Computed values

r2SCAN+rVV10 shifted to the HSE06 gap predicts that RbCaBiCl$_{6}$ (P-31c, No. 163) has a refractive index extrapolated to infinite wavelength of 1.77, an ε$_{∞}$ of 3.12, a RI at 589 nm of 1.81, a Δn(λ → ∞) of 0.022, a birefringence at 589 nm of 0.024 and an Abbe number V$_{d}$ of 25.

r2SCAN shifted to the HSE06 gap predicts that Rb$_{2}$Li$_{2}$HfO$_{4}$ (C2/m, No. 12) has a refractive index extrapolated to infinite wavelength of 1.80, an ε$_{∞}$ of 3.24, a RI at 589 nm of 1.83, a Δn(λ → ∞) of 0.047, a birefringence at 589 nm of 0.050 and an Abbe number V$_{d}$ of 46.

r2SCAN shifted to the HSE06 gap with spin–orbit coupling predicts that BaSrAgBi (F-43m, No. 216) has a refractive index extrapolated to infinite wavelength of 5.82, an ε$_{∞}$ of 33.9, a RI at 589 nm of 3.50, a direct absorption onset at α = 1 μm⁻¹ of 0.59 eV, a theoretical absorption edge offset above E$_{g}$ of 0.43 eV and a direct absorption onset at α = 10 μm⁻¹ of 0.60 eV.

r2SCAN shifted to the HSE06 gap gives RbTl$_{2}$Rh$_{3}$F$_{12}$ (R-3m, No. 166) a refractive index extrapolated to infinite wavelength of 1.81, an ε$_{∞}$ of 3.27, a RI at 589 nm of 1.87, a Δn(λ → ∞) of 0.014, a birefringence at 589 nm of 0.043 and an Abbe number V$_{d}$ of 16.

r2SCAN+rVV10 shifted to the HSE06 gap predicts that PdNpI$_{6}$ (C2/m, No. 12) has a refractive index extrapolated to infinite wavelength of 2.52, an ε$_{∞}$ of 6.37, a RI at 589 nm of 2.98, a Δn(λ → ∞) of 0.046, a birefringence at 589 nm of 0.228 and a direct absorption onset at α = 1 μm⁻¹ of 1.75 eV.

r2SCAN shifted to the HSE06 gap gives YbYS3 (Cmcm) a refractive index extrapolated to infinite wavelength of 2.94, an ε$_{∞}$ of 8.62, a RI at 589 nm of 1.78, a Δn(λ → ∞) of 0.209, a birefringence at 589 nm of 1.031 and a direct absorption onset at α = 1 μm⁻¹ of 1.70 eV.

r2SCAN shifted to the HSE06 gap gives Tb$_{3}$CuSiS$_{7}$ (P6$_{3}$, No. 173) a refractive index extrapolated to infinite wavelength of 2.57, an ε$_{∞}$ of 6.59, a RI at 589 nm of 2.71, a Δn(λ → ∞) of 0.074, a birefringence at 589 nm of 0.099 and an Abbe number V$_{d}$ of 14.

r2SCAN+rVV10 shifted to the HSE06 gap predicts that Li$_{2}$ZnGeBr$_{6}$ (P1, No. 1) has a refractive index extrapolated to infinite wavelength of 2.00, an ε$_{∞}$ of 3.99, a RI at 589 nm of 2.07, a Δn(λ → ∞) of 0.047, a birefringence at 589 nm of 0.058 and an Abbe number V$_{d}$ of 19.

r2SCAN+U+rVV10 shifted to the HSE06 gap predicts that CdFeCl$_{4}$ (I-4, No. 82) has a refractive index extrapolated to infinite wavelength of 1.77, an ε$_{∞}$ of 3.15, a RI at 589 nm of 1.81, a Δn(λ → ∞) of 0.007, a birefringence at 589 nm of 0.007 and an Abbe number V$_{d}$ of 29.

r2SCAN+U shifted to the HSE06 gap predicts that Ni$_{4}$TiGeO$_{8}$ (F-43m, No. 216) has a refractive index extrapolated to infinite wavelength of 2.07, an ε$_{∞}$ of 4.27, a RI at 589 nm of 2.12, an Abbe number V$_{d}$ of 29, a direct absorption onset at α = 1 μm⁻¹ of 4.57 eV and a theoretical absorption edge offset above E$_{g}$ of 0.39 eV.

r2SCAN+U+rVV10 shifted to the HSE06 gap predicts that Cs$_{4}$TlMn$_{3}$Br$_{12}$ (Im-3m, No. 229) has a refractive index extrapolated to infinite wavelength of 2.27, an ε$_{∞}$ of 5.17, a RI at 589 nm of 1.57, a direct absorption onset at α = 1 μm⁻¹ of 1.01 eV, a theoretical absorption edge offset above E$_{g}$ of 0.48 eV and a direct absorption onset at α = 10 μm⁻¹ of 1.35 eV.

r2SCAN+rVV10 shifted to the HSE06 gap gives KNaCdTe$_{2}$ (I-4m2, No. 119) a refractive index extrapolated to infinite wavelength of 2.44, an ε$_{∞}$ of 5.93, a RI at 589 nm of 2.79, a Δn(λ → ∞) of 0.128, a birefringence at 589 nm of 0.213 and a direct absorption onset at α = 1 μm⁻¹ of 1.86 eV.

r2SCAN+rVV10 shifted to the HSE06 gap gives Na$_{4}$Ac$_{3}$SbS$_{8}$ (R-3m, No. 166) a refractive index extrapolated to infinite wavelength of 2.41, an ε$_{∞}$ of 5.81, a RI at 589 nm of 2.62, a Δn(λ → ∞) of 0.156, a birefringence at 589 nm of 0.222 and an Abbe number V$_{d}$ of 7.4.

r2SCAN shifted to the HSE06 gap predicts that BaTeO$_{4}$ (barium tellurate) (I4$_{1}$/a, No. 88) has a refractive index extrapolated to infinite wavelength of 1.81, an ε$_{∞}$ of 3.27, a RI at 589 nm of 1.84, a Δn(λ → ∞) of 0.013, a birefringence at 589 nm of 0.013 and an Abbe number V$_{d}$ of 36.

r2SCAN shifted to the HSE06 gap gives FrRb2Ga9 (I-4m2) a refractive index extrapolated to infinite wavelength of 5.06, an ε$_{∞}$ of 25.6, a RI at 589 nm of 4.65, a Δn(λ → ∞) of 0.427, a birefringence at 589 nm of 1.315 and a direct absorption onset at α = 1 μm⁻¹ of 0.74 eV.

r2SCAN+U shifted to the HSE06 gap gives CaMg14MnO16 (Pmmm) a refractive index extrapolated to infinite wavelength of 1.73, an ε$_{∞}$ of 3.01, a RI at 589 nm of 1.75, a Δn(λ → ∞) of 0.013, a birefringence at 589 nm of 0.014 and an Abbe number V$_{d}$ of 56.

r2SCAN shifted to the HSE06 gap predicts that AlH$_{3}$ (aluminum hydride) (Cmcm, No. 63) has a refractive index extrapolated to infinite wavelength of 1.86, an ε$_{∞}$ of 3.44, a RI at 589 nm of 1.90, a Δn(λ → ∞) of 0.007, a birefringence at 589 nm of 0.007 and an Abbe number V$_{d}$ of 26.

r2SCAN shifted to the HSE06 gap gives NaBaAlS3 (Pnma) a refractive index extrapolated to infinite wavelength of 2.04, an ε$_{∞}$ of 4.17, a RI at 589 nm of 2.11, a Δn(λ → ∞) of 0.020, a birefringence at 589 nm of 0.023 and an Abbe number V$_{d}$ of 23.

r2SCAN+U shifted to the HSE06 gap gives Sr$_{3}$LaV$_{2}$O$_{8}$ (Amm2, No. 38) a refractive index extrapolated to infinite wavelength of 2.45, an ε$_{∞}$ of 6.02, a Δn(λ → ∞) of 0.513, a birefringence at 589 nm of 1.129, a direct absorption onset at α = 1 μm⁻¹ of 1.76 eV and a theoretical absorption edge offset above E$_{g}$ of 0.00 eV.

r2SCAN shifted to the HSE06 gap with spin–orbit coupling predicts that Cs$_{2}$ZnPo$_{2}$ (Ibam, No. 72) has a refractive index extrapolated to infinite wavelength of 2.43, an ε$_{∞}$ of 5.89, a RI at 589 nm of 2.87, a Δn(λ → ∞) of 0.195, a birefringence at 589 nm of 0.353 and a direct absorption onset at α = 1 μm⁻¹ of 1.68 eV.

r2SCAN+rVV10 shifted to the HSE06 gap gives C₄H₃BF₂LiNO₄ (Pnma) a refractive index extrapolated to infinite wavelength of 1.51, an ε$_{∞}$ of 2.29, a RI at 589 nm of 1.53, a Δn(λ → ∞) of 0.119, a birefringence at 589 nm of 0.128 and an Abbe number V$_{d}$ of 59.

r2SCAN+rVV10 shifted to the HSE06 gap gives C$_{2}$H$_{7}$O$_{2}$N$_{3}$ (P-1, No. 2) a refractive index extrapolated to infinite wavelength of 1.69, an ε$_{∞}$ of 2.84, a RI at 589 nm of 1.71, a Δn(λ → ∞) of 0.279, a birefringence at 589 nm of 0.313 and an Abbe number V$_{d}$ of 36.

r2SCAN shifted to the HSE06 gap gives IrAsSe (Pca2$_{1}$, No. 29) a refractive index extrapolated to infinite wavelength of 3.67, an ε$_{∞}$ of 13.5, a RI at 589 nm of 4.17, a Δn(λ → ∞) of 0.014, a birefringence at 589 nm of 0.029 and a direct absorption onset at α = 1 μm⁻¹ of 2.67 eV.

r2SCAN+rVV10 shifted to the HSE06 gap predicts that Cs$_{3}$TlCa$_{2}$Cl$_{9}$ (P-3m1, No. 164) has a refractive index extrapolated to infinite wavelength of 1.80, an ε$_{∞}$ of 3.26, a RI at 589 nm of 1.79, a Δn(λ → ∞) of 0.084, a birefringence at 589 nm of 0.035 and a direct absorption onset at α = 1 μm⁻¹ of 1.05 eV.

r2SCAN shifted to the HSE06 gap predicts that Ga$_{2}$O(PO$_{4}$) (P-1, No. 2) has a refractive index extrapolated to infinite wavelength of 1.85, an ε$_{∞}$ of 3.42, a RI at 589 nm of 1.88, a Δn(λ → ∞) of 0.029, a birefringence at 589 nm of 0.038 and an Abbe number V$_{d}$ of 43.

r2SCAN+rVV10 shifted to the HSE06 gap gives Hg$_{2}$RuBr$_{8}$ (P-1, No. 2) a refractive index extrapolated to infinite wavelength of 2.58, an ε$_{∞}$ of 6.68, a RI at 589 nm of 2.01, a Δn(λ → ∞) of 0.367, a birefringence at 589 nm of 1.196 and a direct absorption onset at α = 1 μm⁻¹ of 1.30 eV.

r2SCAN+rVV10 shifted to the HSE06 gap gives Cs$_{4}$PoO$_{4}$ (P-1, No. 2) a refractive index extrapolated to infinite wavelength of 1.93, an ε$_{∞}$ of 3.71, a RI at 589 nm of 2.00, a Δn(λ → ∞) of 0.084, a birefringence at 589 nm of 0.100 and an Abbe number V$_{d}$ of 17.

r2SCAN+rVV10 shifted to the HSE06 gap gives KInNbCl6 (P-31c) a refractive index extrapolated to infinite wavelength of 2.20, an ε$_{∞}$ of 4.82, a RI at 589 nm of 1.88, a Δn(λ → ∞) of 0.524, a birefringence at 589 nm of 0.306 and a direct absorption onset at α = 1 μm⁻¹ of 1.30 eV.

r2SCAN shifted to the HSE06 gap gives LiAgInF$_{5}$ (C2/c, No. 15) a refractive index extrapolated to infinite wavelength of 1.49, an ε$_{∞}$ of 2.23, a RI at 589 nm of 1.51, a Δn(λ → ∞) of 0.011, a birefringence at 589 nm of 0.012 and an Abbe number V$_{d}$ of 65.

r2SCAN+rVV10 shifted to the HSE06 gap predicts that BaPtCl$_{4}$ (I-4m2, No. 119) has a refractive index extrapolated to infinite wavelength of 1.80, an ε$_{∞}$ of 3.22, a RI at 589 nm of 1.83, a Δn(λ → ∞) of 0.181, a birefringence at 589 nm of 0.198 and an Abbe number V$_{d}$ of 32.

r2SCAN+rVV10 shifted to the HSE06 gap predicts that HoCl₂F (No. 71) has a refractive index extrapolated to infinite wavelength of 1.69, an ε$_{∞}$ of 2.85, a RI at 589 nm of 1.71, a Δn(λ → ∞) of 0.161, a birefringence at 589 nm of 0.174 and an Abbe number V$_{d}$ of 46.

r2SCAN+U shifted to the HSE06 gap predicts that RbKFeO$_{3}$ (P-1, No. 2) has a refractive index extrapolated to infinite wavelength of 1.98, an ε$_{∞}$ of 3.92, a RI at 589 nm of 2.14, a Δn(λ → ∞) of 0.370, a birefringence at 589 nm of 0.531 and a direct absorption onset at α = 1 μm⁻¹ of 2.49 eV.